* Ca1 H4 Mg3 N4 in P2: SOGGA heat of formation -0.7 eV atom⁻¹
* Cl6 Ir1 Li1 Rb2 in I4/m: r²SCAN (remark: doubtful) calculated minimum direct energy gap 1.815 eV
* C4 Nb2 V1 W1 in P3m1: PET-OMat-S (machine-learned potential) G_VRH 138.9 GPa, E_VRH 360.9 GPa, elastic modulus C11 499.9 GPa, elastic modulus C12 186.3 GPa, elastic modulus C13 161.1 GPa, elastic modulus C33 689.1 GPa
* C1 Si1 Zr3 in Pm-3m: GGA-PBEsol bulk modulus B 151 GPa
* P1 Rh1 S1 in P2_13: MACE-MPA-0 (machine-learned potential) max. Γ phonon freq. (computed cell) 391.6 1/cm
* Pd2 Re1 in Cmcm, cell parameters taken from ReNi2: GGA-PBEsol frequency of the lowest Γ-point optical mode (negative values denote imaginary frequencies) 159.5 1/cm
* Y2GaAl in P4/mmm: HSE density of states N(E) averaged over approximately E_F ± 0.2 eV 0.319 states/eV per atom, average v_F 5.957 10⁵ m/s
* Br2 Cl2 Mg1 Rb2 in I4/mmm: HISS bulk modulus B 20 GPa
* C15b CaMgNi4: LAK heat of formation 0.0 eV atom⁻¹
* ordered Ba0.5Sr0.5TiO3 in Fm-3m: r²SCAN max. Γ phonon freq. (computed cell) 792.0 1/cm
* Ga1 N2 Y1 in P-4m2: r²SCAN electron band mass 0.23 m_e
* Cu6 Ge2 S1 in P-62m: GGA-PBEsol heat of formation 0.1 eV atom⁻¹